DFT results

Sc-Cu-In compound ScCu4In (F-43m), +0.8% uniaxial strain along [001] by DFT (r2SCAN) (remark: without LO-TO splitting) -> highest phonon wavenumber at q = 0 (without LO–TO splitting) 303 cm⁻¹
In5GaAs3PSb2 (P1), -2.4% biaxial strain in the (010) plane by DFT-PBEsol (remark: without LO-TO splitting) -> highest phonon wavenumber at q = 0 (without LO–TO splitting) 313 cm⁻¹
Hf5Se (hafnium selenide) (C2/m), on the lattice of Hf5Te by DFT-PBEsol (remark: without LO-TO splitting) -> highest phonon wavenumber at q = 0 (without LO–TO splitting) 134 cm⁻¹
SnHg3Se2Te2 (Fmm2) by MACE-MPA-0 (machine-learned potential) (remark: without LO-TO splitting) -> highest phonon wavenumber at q = 0 (without LO–TO splitting) 117 cm⁻¹
KAg2CuO2 (I4/mmm) by SOGGA (remark: without LO-TO splitting) -> highest phonon wavenumber at q = 0 (without LO–TO splitting) 610 cm⁻¹
Ca2ScIO6 (R3) by SevenNet-0 (machine-learned potential) (remark: without LO-TO splitting) -> highest phonon wavenumber at q = 0 (without LO–TO splitting) 637 cm⁻¹
SrTiF5 (strontium titanium fluoride) (C2/c), at 1.5 GPa by hybrid DFT (HSE06) (remark: without LO-TO splitting) -> highest phonon wavenumber at q = 0 (without LO–TO splitting) 589 cm⁻¹
BaCaOSe (P6_3mc) by hybrid DFT (HSE06) (remark: without LO-TO splitting) -> highest phonon wavenumber at q = 0 (without LO–TO splitting) 549 cm⁻¹
Si3Ge7 (R3m) by DFT-PBEsol (remark: without LO-TO splitting) -> highest phonon wavenumber at q = 0 (without LO–TO splitting) 467 cm⁻¹
InAlB2As4 (Pmm2) by PET-OMat-S (machine-learned potential) (remark: without LO-TO splitting) -> highest phonon wavenumber at q = 0 (without LO–TO splitting) 569 cm⁻¹
Cs2Al2As2S (C2/m) by hybrid DFT (HSE06) (remark: without LO-TO splitting) -> highest phonon wavenumber at q = 0 (without LO–TO splitting) 401 cm⁻¹
W-Cu-Ni compound WCu2Ni (I4/mmm) by DFT-PBEsol (remark: without LO-TO splitting) -> highest phonon wavenumber at q = 0 (without LO–TO splitting) 266 cm⁻¹
Ti-Mo compound Ti3Mo5 (Fmmm) by PET-MAD-S 1.6 (machine-learned potential) (remark: without LO-TO splitting) -> highest phonon wavenumber at q = 0 (without LO–TO splitting) 301 cm⁻¹
AuS2I (C222_1) by r²SCAN+D3(BJ) (remark: without LO-TO splitting) -> highest phonon wavenumber at q = 0 (without LO–TO splitting) 623 cm⁻¹
Ti2VSi3 (titanium vanadium silicide) (Amm2) by PET-OMat-S (machine-learned potential) (remark: without LO-TO splitting) -> highest phonon wavenumber at q = 0 (without LO–TO splitting) 392 cm⁻¹
SrCdBiF (strontium cadmium bismuth fluoride) (P4/nmm) by PET-OMat-S (machine-learned potential) (remark: without LO-TO splitting) -> highest phonon wavenumber at q = 0 (without LO–TO splitting) 212 cm⁻¹